Computed values

- hexagonal ZrAuZn$_{4}$ (P6/mmm), neutral Zr vacancy (VZr), 36 atoms per supercell: PBEsol electronic DOS in a window of about ±0.4 eV centered on the Fermi energy 0.387 states/eV per atom
- trigonal BaInGe (P3m1), neutral Ge antisite on the In site (GeIn), 27 atoms per supercell: r2SCAN electronic DOS in a window of about ±0.4 eV centered on the Fermi energy 0.426 states/eV per atom
- rhombohedral VMoMnFeAl(11$\bar{2}$0) slab (R3m), 4.1 Å thick film: PBEsol electronic DOS in a window of about ±0.2 eV centered on the Fermi energy 1.180 states/eV per atom
- KNaTl2O2 (Cm), (010) surface, 5.3 Å film: HISS ionization energy 3.85 eV
- Y5AuTe4, (001)-oriented film, about 9 Å thick (on the ordered crystal's own axes), with In for the outermost Y: HISS (remark: doubtful: this k-mesh is coarse for a metal) vacuum work function 4.04 eV
- orthorhombic Rh$_{3}$Zn$_{2}$Al (Cmmm), neutral Zn vacancy (VZn) (site 3 of 3), 36 atoms per supercell: r2SCAN electronic DOS in a window of about ±0.4 eV centered on the Fermi energy 0.495 states/eV per atom
- cubic ruthenia (RuO$_{2}$) (Pa$\bar{3}$), Ir-for-Ru substitution (IrRu), substitution level 1/8: HSE06 substitution energy 0.39 eV
- orthorhombic Pd$_{5}$CuGa$_{6}$ (Cmmm): PBEsol cell volume per atom 14.2 A^3/atom
- MgLaPd2Zn (I-4m2), (100) surface, 8.0 Å film: r2SCAN+SOC (remark: doubtful: it includes the strain energy of another functional's geometry) surface energy σ 1.12 J m⁻²
- LaZnSi (I41md), (110) surface, 6.0 Å film: AM05 electronic DOS in a window of about ±0.2 eV centered on the Fermi energy 0.649 states/eV per atom
- monoclinic YAu$_{8}$Al$_{2}$ (C2/m), La-for-Y substitution (LaY), substitution level 1/4: r2SCAN a-axis lattice constant 14.02 Å, lattice constant b 4.236 Å, cell length c 7.672 Å, average distance from the dopant site to its 14 nearest neighbors 3.269 Å, ΔV$_{atom}$/V$_{atom}$ 1.188 %
- orthorhombic Ti$_{5}$Cu(1 0 0) slab (Cmmm), 8.0 Å thick film: HSE12 (remark: doubtful: it includes the strain energy of another functional's geometry) surface energy σ 1.87 J m⁻²